DFT results

| Crystal | Space group | System | Method | 1D u_rms (F, 298 K, ML potential) [angstrom] |
|---|---|---|---|---|
| K2Pb3ThF12 | P-6 | element: F | PET-MAD, harmonic, on a structure that the potential relaxed and DFT didn't | 0.132 |